Formula	Symmetry	Method	Remark	Result
AlHf$_{3}$C$_{2}$ MAX phase	P6$_{3}$/mmc, hexagonal	DFT (r2SCAN)	-	bulk modulus 165 GPa
Cr4GaC2S	P-6m2	DFT (r2SCAN)	-	mean Bader basin volume (Cr) 9.2 Å³; mean Bader basin volume (Ga) 18.9 Å³; mean Bader basin volume (C) 10.7 Å³; mean Bader basin volume (S) 16.7 Å³
AlAgPdSc	F$\bar{4}$3m, cubic	DFT (r2SCAN)	-	permittivity at 633 nm (ε1) -6.7; permittivity at 633 nm (ε2) 7.6
ZnAuTa$_{2}$	P4mm, tetragonal	DFT (r2SCAN)	-	field gradient Vzz (Zn) -2.54 ×10²¹ V/m²; field gradient's asymmetry (Zn) 0.00; quadrupole coupling size (Zn) 7.49 MHz; highest NQR line (Zn) 2.25 MHz
Al$_{3}$IrMg$_{3}$Ge$_{2}$	P$\bar{6}$2m, hexagonal	DFT (r2SCAN)	-	electrons per atom (filled shells, Ge 4p) 3.7; band centre from the Fermi level (filled shells, Ge 4p) -2.79 eV
KAuI4	P21/c	r2SCAN+rVV10	-	elastic constant (C11) 18.8 GPa; elastic constant (C12) 12.2 GPa; elastic constant (C13) 9.5 GPa; elastic constant (C22) 24.1 GPa; elastic constant (C23) 11.2 GPa; elastic constant (C33) 28.7 GPa
AuBa$_{2}$Ge$_{3}$	Fmmm, orthorhombic	DFT (r2SCAN)	-	interband ε2 (0.5 eV) 23; interband ε2 (0.75 eV) 32; interband ε2 (1 eV) 20; interband ε2 (1.25 eV) 15; interband ε2 (1.5 eV) 14; interband ε2 (2 eV) 15
In$_{4}$NiEu	Cmcm, orthorhombic	DFT (r2SCAN)	metallic, and in good metals electrons carry most of the heat	bulk over shear modulus 1.80; longitudinal sound speed 3.63 km/s; transverse sound speed 2.05 km/s; mean sound speed 2.28 km/s; Debye temperature 240 K; minimum lattice thermal conductivity 0.54 W/(m K)
BiBaAs	C2/m, monoclinic	r2SCAN+rVV10	-	states at the Fermi level per eV per atom of its element (Ba 5d) 0.13; states at the Fermi level per eV per atom of its element (Bi 6s) 0.021; states at the Fermi level per eV per atom of its element (Bi 6p) 0.28; states at the Fermi level per eV per atom of its element (As 4s) 0.007; states at the Fermi level per eV per atom of its element (As 4p) 0.17
CoBi$_{3}$O$_{7}$	Ama2, orthorhombic	r2SCAN+U	-	energy above hull 86 meV/atom; density 9.14 g/cm³; formation energy with spin-orbit coupling -1.037 eV/atom
BaSrAuN	Cmcm	hybrid DFT (HSE06)	-	calculated band gap 0.08 eV
SnPdS	P2$_{1}$3, cubic	r2SCAN+SOC	-	valence spin splitting 68 meV; conduction spin splitting 12 meV